First-principles data

Within r²SCAN, zinc at the cerium position in ceria (CeO2) in #225 is found to have a distance from the Zn atom to its nearest neighbour, O (charge +1) of 2.00 Å, a displacement of the Zn atom from the lattice site (charge +1) of 0.74 Å, a distance from the Zn atom to its nearest neighbour, O (charge 0) of 2.01 Å, a displacement of the Zn atom from the lattice site (charge 0) of 0.59 Å, a distance from the Zn atom to its nearest neighbour, O (charge -2) of 2.05 Å and a displacement of the Zn atom from the lattice site (charge -2) of 0.64 Å.

Zinc at the tantalum position in B-Ta2O5 was studied in r²SCAN, where its distance from the Zn atom to its nearest neighbour, O (charge +2) equals 1.83 Å, its displacement of the Zn atom from the lattice site (charge +2) equals 1.43 Å, its distance from the Zn atom to its nearest neighbour, O (charge +1) equals 1.83 Å, its displacement of the Zn atom from the lattice site (charge +1) equals 1.22 Å, its distance from the Zn atom to its nearest neighbour, O (charge -3) equals 1.95 Å and its displacement of the Zn atom from the lattice site (charge -3) equals 0.03 Å.

Zinc at the hafnium position in HfSiO4 in #141 was studied in r²SCAN (remark: this charge state isn't settled), where its distance from the Zn atom to its nearest neighbour, O (charge +1) equals 1.87 Å and its displacement of the Zn atom from the lattice site (charge +1) equals 0.39 Å.

Interstitial zinc in ZrO2 in #137 was studied in HSE, where its distance from the Zn atom to its nearest neighbour, O (charge +2) equals 1.98 Å and its distance from the Zn atom to its nearest neighbour, O (charge 0) equals 1.97 Å.